First-principles data

Task: estimate the r2SCAN+D3(BJ) result for SnMo3S2Se6 (P3m1).
Answer: softest optical mode frequency at q = 0 (negative if unstable) 14.68 cm^-1

Q: What does HISS give for La₃AlO (Pm-3m) ([110], [001] shear strain component = +2.25%)?
A: The theoretical bandgap is 0.00 eV.

Q: What does r2SCAN give for Ag2HgGeS4 (I-42m) (-3% biaxial strain in the (001) plane, other dimensions held)?
A: The theoretical bandgap is 0.72 eV.

Q: What does PBEsol give for Er₂ScInO (P4/mmm)?
A: The theoretical bandgap is 0.00 eV.

Q: What does LDA give for Ti₃MoIr₂ (Cmmm)?
A: The formation energy from the elements is -0.77 eV atom⁻¹.

Q: What does MS2 give for LiC₂O₂ (C2/m) (under biaxial strain of +1% in the (010) plane)?
A: The theoretical bandgap is 2.80 eV.

Task: estimate the HSE06+BSE result for CH4 (I-43m).
Answer: E_B of the lowest-lying direct exciton 2.008 eV, lowest bright exciton energy 7.444 eV and RI at 589 nm (incl. excitons) 1.519

Q: What does LDA give for ScGe (Cmcm)?
A: The D(E) averaged from about 0.2 eV below to about 0.2 eV above E_F is 0.528 states/eV per atom and the average Fermi velocity is 4.290 10⁵ m/s.

Task: estimate the r2SCAN result for Tl₂SnPbTe₃ (Cm).
Answer: formation energy from the elements -0.34 eV atom⁻¹

Task: estimate the PBEsol result for Pd7Zn (Fm-3m).
Answer: electrical resistivity at 300 K 9.2 μΩ cm

Q: What does GLLB-SC give for ordered Sn₀.₅Ge₀.₅O₂ (I-4m2) (+2% (001) biaxial strain, out-of-plane dimension fixed)?
A: The theoretical lowest direct band-gap energy E_dir is 3.558 eV.

Q: What does MS2 give for Cu2GaSi (P4/mmm) (on the lattice of Ni2GaSi) (remark: doubtful)?
A: The average Fermi velocity is 8.794 10⁵ m/s.

Q: What does PET-OMat-S (machine-learned potential) give for TaCu₂Al (Fm-3m) (remark: without LO-TO splitting)?
A: The highest phonon wavenumber at q = 0 (without LO–TO splitting) is 261 cm^-1.

Task: estimate the M08-SO result for gallium monobromide (C2/m).
Answer: theoretical lowest direct band-gap energy E_dir 2.836 eV

Task: estimate the HSE06 result for Na₂YAgI₅Br (P1) (remark: doubtful: the cell and its end members may not have kept one structure).
Answer: mixing energy relative to Na₂YAgI₆ and Na₂YAgBr₆ in the R3 structure -5.791 meV/atom

Task: estimate the SG4 result for half-Heusler ZrNiGe (F-43m) (+3% biaxial strain in the (001) plane) (remark: without LO-TO splitting).
Answer: highest phonon wavenumber at q = 0 (without LO–TO splitting) 247 cm^-1

Q: What does LDA (VWN) give for ZnHfN₂ (I-42d) (remark: doubtful: it includes the strain energy of another functional's geometry)?
A: The energy per atom referenced to the P3m1 structure is 115.1 meV/atom.

Task: estimate the PBEsol+D3(BJ) result for MgGa₂GeN₄ (I-42m) (uniaxial strain ε = -1.5% along [001]).
Answer: theoretical lowest direct band-gap energy E_dir 2.139 eV

Q: What does PET-OMAD-S (machine-learned potential) give for ordered Mg₀.₂₅Hg₀.₇₅Te (P-43m)?
A: The V/N is 34.3 Å3/atom.

Q: What does r2SCAN give for Cs₂RbRhCl₆ (Fm-3m) (remark: without LO-TO splitting)?
A: The highest phonon wavenumber at q = 0 (without LO–TO splitting) is 323 cm^-1.

Task: estimate the PBEsol result for manganese aluminum (Pm-3m) (under biaxial strain of +1.6% in the (110) plane).
Answer: V/N 12.6 Å3/atom

Q: What does DSH give for ScAlN2 (Pmc21)?
A: The theoretical bandgap is 3.51 eV.

Task: estimate the TM result for Y₄HfRu (P4/mmm).
Answer: V/N 26.4 Å3/atom

Q: What does HSEsol give for Ca₃MnC₄ (C2/m)?
A: The theoretical bandgap is 0.00 eV.

Task: estimate the PET-MAD-S 1.6 (machine-learned potential) result for YScSe₂ (R3m).
Answer: formation energy from the elements -1.92 eV atom⁻¹

Q: What does LDA give for Rh2CuAl9 (P-3m1)?
A: The V/N is 14.1 Å3/atom.

Task: estimate the LDA (VWN) result for YRhNi (Imma).
Answer: D(E) averaged from about 0.2 eV below to about 0.2 eV above E_F 0.900 states/eV per atom

Q: What does HSE06 give for OsIr₇ (Fm-3m) (remark: without LO-TO splitting)?
A: The highest phonon wavenumber at q = 0 (without LO–TO splitting) is 200 cm^-1.

Q: What does PBEsol+DMFT give for Pd3Al (P63/mmc) (on the lattice of Ag3Al)?
A: The theoretical bandgap is 0.00 eV.

Task: estimate the PBEsol result for MgZn5Te6 (P3m1) (+1.6% biaxial strain in the (10-10) plane).
Answer: V/N 29.3 Å3/atom

Q: What does HSE06 give for Zr₃Rh₂AuAl₃ (P-62m)?
A: The formation energy from the elements is -0.92 eV atom⁻¹.

Q: What does r2SCAN+D3(BJ) give for Cu₂GaAlSe₃S (P1) (remark: doubtful: it includes the strain energy of another functional's geometry)?
A: The mixing energy relative to Cu₂GaAlSe₄ and Cu₂GaAlS₄ in the I-4 structure is 3.679 meV/atom.